RPBE on rescaled r2SCAN geometries predicts that vacancy-trapped sulfur in tantalum (Im-3m, No. 229) (equilibrium vacancies, 1 bar S2, compound formation excluded) (remark: not checked against measurements) has a log10 of the solubility in S atoms per host atom (100 °C) of -2.2, a log10 of the solubility in S atoms per host atom (400 °C) of -2.9 and a log10 of the solubility in S atoms per host atom (800 °C) of -3.1.

PBEsol on rescaled r2SCAN geometries gives interstitial S in Ni2Si (Pnma) (under 1 bar of S2, if no compound forms) (remark: not checked against measurements; the small cell strains the interstitial, raising its energy) a log10 of the solubility in S atoms per host atom (100 °C) of -51.5, a log10 of the solubility in S atoms per host atom (400 °C) of -30.8 and a log10 of the solubility in S atoms per host atom (800 °C) of -21.1.